* Ru-site Al in amorphous Ru80P20, mean across local environments, one per site: r2SCAN (remark: not checked against measurements; a learned potential made the glass) site-substitution energy against elemental bulk Al and Ru -1.30 eV
* single S-for-Si substitution in the terminating Ni/Si plane of NiSi(111), shortest axis b, longest axis c: RPBE on rescaled rev-vdW-DF2 geometries (remark: the same calculation in rev-vdW-DF2 missed its lab check on pure metals) ΔE for host + H2S(g) → host with S replacing one Si + H2(g) + Si(s) -0.21 eV, impurity segregation energy, E(this site) − E(same site type 4.9 Å deep) -1.64 eV